First-principles data

a-Al$_{2}$O$_{3}$/ML-WSe$_{2}$, O atom (bonded to 1 H at 0.96 Å and 1 Al at 1.76 Å with an angle of 111°; 2.9 Å from the defect's centre; 0.9 Å into the amorphous Al2O3 from the interface) at an O dangling bond (backed by one Al) (charge -1; 1.7 Å into the amorphous Al2O3 from the interface) in a stack by PBEsol ΔSCF on HSE06+D3(BJ) geometries (remark: atoms' shifts narrowly missed their lab check; one small model of the interface; includes a wider rearrangement of the stack; a bond of the stack has broken; the defect has rebonded away from its first site) → O 1s BE shift (reference: mean peak position inside the amorphous Al$_{2}$O$_{3}$, defect absent) -1.40 eV, initial-state term of the O 1s XPS chemical shift, measured from the mean peak position within the amorphous Al$_{2}$O$_{3}$ layer of the model without the defect -1.26 eV, final-state relaxation component of the oxygen 1s photoemission shift from the average line inside the amorphous Al$_{2}$O$_{3}$ before the defect is introduced -0.14 eV
amorphous SiO$_{2}$ sandwiched between Ru(0001) electrodes with 1.1 additional O atoms/nm², O atom (bonded to 1 Si at 1.57 Å and 1 La at 2.19 Å with an angle of 148°; bonded to the added La; 3.7 Å into the amorphous SiO2 from the electrode's outer plane) at La on Si's site (2.8 Å into the amorphous SiO2 from the electrode's outer plane) in a stack by LAK ΔSCF on r2SCAN geometries (remark: atoms' shifts narrowly missed their lab check; one small model of the interface) → change in the same atom's O 1s binding energy on introducing the defect -1.96 eV